DFT results

Within TASK on r2SCAN geometries, InSb (F-43m) with Cd on 6.25% of the In sites (9.0×10²⁰ cm⁻³) (periodic array of neutral dopants, at the undoped r2SCAN+rVV10 lattice, no spin-orbit coupling) (remark: the same calculation in HSE06 missed its lab check) is found to have a calculated E<sub>g</sub>(charged) − E<sub>g</sub>(neutral) for the undoped host with as many holes in jellium of 0.007 eV, an absorption-edge blueshift for the pristine host with as many holes and a uniform compensating background of 0.629 eV, an optical effective mass of the undoped host with the same number of holes in a jellium background of 0.390 m_e and a bare plasma frequency ω<sub>p</sub> of the pristine host at equal hole density in a uniform neutralising background of 1.79 eV.
Within DFT-r2SCAN, Zn<sub>2</sub>SnO<sub>4</sub> (P<sub>4122</sub>) doped to 1.5×10²¹ cm⁻³ with W on the Zn sublattice (6.25% of sites) (periodic array of neutral dopants, site beside 6 O, at the undoped r2SCAN lattice, site symmetry 2, no spin-orbit coupling) (remark: the same calculation in HSE06 missed its lab check) is found to have a calculated bandgap shift of the undoped host with the same number of added electrons and a uniform compensating background of -0.021 eV, an absorption-edge upshift ΔE (undoped host + jellium, same electron concentration n) of 1.362 eV, a m*<sub>opt</sub> (undoped host + jellium, same electron concentration) of 0.469 m_e and an unscreened plasma frequency of the undoped host with the same number of electrons in a jellium background of 2.13 eV.
Within DFT-r2SCAN, cubic SrTiO<sub>3</sub> (Pm-3m) with a 6.25% W fraction on the Ti sublattice (1.0×10²¹ cm⁻³) (periodic array of neutral dopants, at the undoped r2SCAN lattice, no spin-orbit coupling) (remark: the same calculation in HSE06 missed its lab check) is found to have a calculated bandgap shift of the undoped host with the same number of added electrons and a uniform compensating background of 0.177 eV, a m*<sub>opt</sub> (undoped host + jellium, same electron concentration) of 0.790 m_e and an unscreened plasma frequency of the undoped host with the same number of electrons in a jellium background of 1.91 eV.
2H-WSe<sub>2</sub> (space group P63/mmc) with Sb replacing 2.08% of the Se atoms (6.7×10²⁰ cm⁻³) (bulk layered crystal, periodic array of neutral dopants, at the undoped r2SCAN+rVV10 lattice, no spin-orbit coupling) was studied in LAK on r2SCAN+rVV10 geometries (remark: the same calculation in HSE06 missed its lab check), where its calculated E<sub>g</sub>(charged) − E<sub>g</sub>(neutral) for the undoped host with as many holes in jellium equals 0.001 eV.
GaAlAs<sub>2</sub>:Si (P-4m2, 12.5% of Al sites, [Si] = 1.4×10²¹ cm⁻³) (ordered alloy, periodic array of neutral dopants, at the undoped r2SCAN lattice, no spin-orbit coupling) was studied in LAK on r2SCAN geometries (remark: the same calculation in HSE06 missed its lab check), where its calculated bandgap shift of the undoped host with the same number of added electrons and a uniform compensating background equals -0.005 eV.
anatase TiO2 (I41/amd) with Ta on 6.25% of the Ti sites (1.8×10²¹ cm⁻³) (periodic array of neutral dopants, at the undoped r2SCAN lattice, no spin-orbit coupling) was studied in TASK on r2SCAN geometries (remark: the same calculation in HSE06 missed its lab check), where its calculated bandgap shift of the undoped host with the same number of added electrons and a uniform compensating background equals 0.104 eV, its m*<sub>opt</sub> (undoped host + jellium, same electron concentration) equals 1.13 m_e and its unscreened plasma frequency of the undoped host with the same number of electrons in a jellium background equals 1.50 eV.
F-43m ZnSe with [P_Se] = 1.4×10²¹ cm⁻³ (6.25% of Se sites) (periodic array of neutral dopants, at the undoped r2SCAN lattice, no spin-orbit coupling) was studied in LAK on r2SCAN geometries (remark: the same calculation in HSE06 missed its lab check), where its calculated E<sub>g</sub>(charged) − E<sub>g</sub>(neutral) for the undoped host with as many holes in jellium equals 0.025 eV, its absorption-edge blueshift for the pristine host with as many holes and a uniform compensating background equals 0.437 eV, its optical effective mass of the undoped host with the same number of holes in a jellium background equals 0.747 m_e and its bare plasma frequency ω<sub>p</sub> of the pristine host at equal hole density in a uniform neutralising background equals 1.59 eV.
Within HSE06 on r2SCAN geometries, F-43m BAs with [Si_As] = 2.3×10²¹ cm⁻³ (6.25% of As sites) (periodic array of neutral dopants, at the undoped r2SCAN lattice, no spin-orbit coupling) (remark: this method missed its lab check) is found to have a calculated E<sub>g</sub>(charged) − E<sub>g</sub>(neutral) for the undoped host with as many holes in jellium of -0.035 eV, an optical effective mass of the undoped host with the same number of holes in a jellium background of 0.374 m_e and a bare plasma frequency ω<sub>p</sub> of the pristine host at equal hole density in a uniform neutralising background of 2.90 eV.
Within LAK on r2SCAN geometries, F-43m AlP with [Mg_Al] = 1.5×10²¹ cm⁻³ (6.25% of Al sites) (periodic array of neutral dopants, at the undoped r2SCAN lattice, no spin-orbit coupling) (remark: the same calculation in HSE06 missed its lab check) is found to have a calculated E<sub>g</sub>(charged) − E<sub>g</sub>(neutral) for the undoped host with as many holes in jellium of 0.050 eV, an optical effective mass of the undoped host with the same number of holes in a jellium background of 0.698 m_e and a bare plasma frequency ω<sub>p</sub> of the pristine host at equal hole density in a uniform neutralising background of 1.73 eV.
2H-MoS<sub>2</sub> (space group P63/mmc) with N replacing 1.56% of the S atoms (5.8×10²⁰ cm⁻³) (bulk layered crystal, periodic array of neutral dopants, at the undoped r2SCAN+rVV10 lattice, no spin-orbit coupling) was studied in r2SCAN on r2SCAN+rVV10 geometries (remark: the same calculation in HSE06 missed its lab check), where its calculated E<sub>g</sub>(charged) − E<sub>g</sub>(neutral) for the undoped host with as many holes in jellium equals 0.007 eV, its optical effective mass of the undoped host with the same number of holes in a jellium background equals 0.848 m_e and its bare plasma frequency ω<sub>p</sub> of the pristine host at equal hole density in a uniform neutralising background equals 0.968 eV.
Within DFT-r2SCAN, I-substituted cubic ZnS (F-43m) ([I] = 4.0×10²⁰ cm⁻³, 1.56% of S sites) (periodic array of neutral dopants, at the undoped r2SCAN lattice, no spin-orbit coupling) (remark: the same calculation in HSE06 missed its lab check) is found to have a calculated bandgap shift of the undoped host with the same number of added electrons and a uniform compensating background of -0.009 eV, an absorption-edge upshift ΔE (undoped host + jellium, same electron concentration n) of 0.786 eV, a m*<sub>opt</sub> (undoped host + jellium, same electron concentration) of 0.359 m_e and an unscreened plasma frequency of the undoped host with the same number of electrons in a jellium background of 1.24 eV.
MgZnO2 (Pmc21) with Ga on 6.25% of the Zn sites (1.3×10²¹ cm⁻³) (ordered alloy, periodic array of neutral dopants, at the undoped r2SCAN lattice, no spin-orbit coupling) was studied in LAK on r2SCAN geometries (remark: the same calculation in HSE06 missed its lab check), where its calculated bandgap shift of the undoped host with the same number of added electrons and a uniform compensating background equals -0.011 eV, its absorption-edge upshift ΔE (undoped host + jellium, same electron concentration n) equals 1.085 eV, its m*<sub>opt</sub> (undoped host + jellium, same electron concentration) equals 0.504 m_e and its unscreened plasma frequency of the undoped host with the same number of electrons in a jellium background equals 1.90 eV.